DFT (r2SCAN) run on tetragonal ordered Hf0.5Zr0.5Hg (P4mm, No. 99) finished: theoretical density = 13.00 g/cm^3, average nearest-neighbor distance ⟨dNN⟩ = 3.006 angstrom, lattice parameter a = 3.663 angstrom, unit-cell parameter c = 6.387 angstrom, mean Hg-site bond distance (CN = 14) = 3.234 angstrom
DFT (r2SCAN) run on tetragonal Au2 Nb1 (I4/mmm, No. 139) finished: theoretical density = 15.43 g/cm^3, average nearest-neighbor distance ⟨dNN⟩ = 2.838 angstrom, lattice parameter a = 3.445 angstrom, unit-cell parameter c = 8.826 angstrom, mean Au-site bond distance (CN = 10) = 2.863 angstrom
DFT (r2SCAN) run on Cr3Si-type Nb3Si, uniaxial strain ε = +1% along [110] finished: theoretical density = 7.660 g/cm^3, average nearest-neighbor distance ⟨dNN⟩ = 2.623 angstrom, shortest Si–X distance (X in the first shell) = 2.848 angstrom, maximum distance from Si to its first-shell neighbors = 2.866 angstrom, average Poisson strain = -0.309 %; vs measured: unstrained Nb3Si (Ti3P type, P42/n): density = 7.52 g/cm³ (from lattice parameters)
DFT (r2SCAN) run on hexagonal C1 Sb1 Zr2 (P63/mmc, No. 194) finished: theoretical density = 7.277 g/cm^3, average nearest-neighbor distance ⟨dNN⟩ = 2.509 angstrom, lattice parameter a = 3.459 angstrom, unit-cell parameter c = 13.93 angstrom, mean Zr-site bond distance (CN = 3) = 2.340 angstrom
DFT (r2SCAN) run on BaAs2Sb (C2/m) finished: theoretical density = 5.466 g/cm^3, average nearest-neighbor distance ⟨dNN⟩ = 2.707 angstrom, lattice parameter a = 12.59 angstrom, b = 8.260 angstrom, unit-cell parameter c = 5.186 angstrom, lattice parameter β (conventional cell) = 112.8 deg
DFT (r2SCAN) run on monoclinic ordered Ba0.5Sr1.5MgAs2 (Cm, No. 8) finished: theoretical density = 4.157 g/cm^3, average nearest-neighbor distance ⟨dNN⟩ = 2.869 angstrom, lattice parameter a = 16.71 angstrom, b = 4.467 angstrom, unit-cell parameter c = 8.011 angstrom, lattice parameter β (conventional cell) = 90.72 deg
DFT (PBEsol) run on trigonal Rh2 Ru1 Sc3 (P-3m1, No. 164) finished: theoretical density = 7.622 g/cm^3, average nearest-neighbor distance ⟨dNN⟩ = 2.742 angstrom, lattice parameter a = 4.494 angstrom, unit-cell parameter c = 5.503 angstrom, average distance from Rh to its 8 nearest neighbors = 2.754 angstrom, average distance from Ru to its 8 nearest neighbors = 2.748 angstrom
DFT (r2SCAN) run on orthorhombic Ag1 Au1 In3 Sn1 (Pmm2, No. 25) finished: theoretical density = 8.727 g/cm^3, average nearest-neighbor distance ⟨dNN⟩ = 2.868 angstrom, average distance from In to its 4 nearest neighbors = 2.872 angstrom, average distance from Sn to its 4 nearest neighbors = 2.879 angstrom